DFT results

Rb2SeCl6 (space group Fm-3m, cubic) / r2SCAN+rVV10 / gap slope with pressure -108 meV/GPa / calculated gap slope with log volume 2.04 eV / calculated least direct gap slope with log volume 1.19 eV / hydrostatic bulk modulus 19.0 GPa
TlSn2(PO4)3 (space group R-3c) / r²SCAN / gap slope with pressure 111 meV/GPa / calculated gap slope with log volume -14.4 eV / calculated least direct gap slope with log volume -14.4 eV / hydrostatic bulk modulus 130 GPa
Tl3BS3 (space group P21/m, monoclinic) / r²SCAN / gap slope with pressure -200 meV/GPa / calculated gap slope with log volume 3.30 eV / calculated least direct gap slope with log volume 2.80 eV / hydrostatic bulk modulus 16.5 GPa
Cu2HfS3 (space group C2/m, monoclinic) / r²SCAN / gap slope with pressure -45.4 meV/GPa / calculated gap slope with log volume 2.04 eV / hydrostatic bulk modulus 44.8 GPa
NaCaScCl6 (space group P-31c, trigonal) / r2SCAN+rVV10 / gap slope with pressure -42.0 meV/GPa / calculated gap slope with log volume 1.03 eV / calculated least direct gap slope with log volume 0.30 eV / hydrostatic bulk modulus 24.4 GPa
Ho2O2Se (space group P-3m1, trigonal) / r²SCAN (remark: 4f levels left out) / gap slope with pressure 12.7 meV/GPa / calculated gap slope with log volume -1.59 eV / calculated least direct gap slope with log volume -3.28 eV / hydrostatic bulk modulus 125 GPa
Rb3CuCl5 (space group Ibam) / r2SCAN+rVV10 / gap slope with pressure -89.0 meV/GPa / calculated gap slope with log volume 1.47 eV / calculated least direct gap slope with log volume 1.42 eV / log moment slope with log volume 0.03 / hydrostatic bulk modulus 16.5 GPa
Ni2CrO2(BO3) (space group Pbam, orthorhombic) / r2SCAN+U / gap slope with pressure 1.6 meV/GPa / calculated gap slope with log volume -0.31 eV / calculated least direct gap slope with log volume -1.53 eV / log moment slope with log volume 0.11 / hydrostatic bulk modulus 197 GPa